Sm2Ni3Si5 (space group Ibam) by r2SCAN meta-GGA → real part of the dielectric function at 633 nm 3.8, imaginary part of the relative permittivity at 633 nm 18
Ba2Ca3Rh2 (space group C2/m) by r2SCAN meta-GGA → real part of the dielectric function at 633 nm -0.29, imaginary part of the relative permittivity at 633 nm 16
NaRhBi (space group P4/nmm) by r2SCAN meta-GGA → real part of the dielectric function at 633 nm 1.5, imaginary part of the relative permittivity at 633 nm 14
Mg4PdZn (space group I422) by r2SCAN meta-GGA → real part of the dielectric function at 633 nm -23, imaginary part of the relative permittivity at 633 nm 13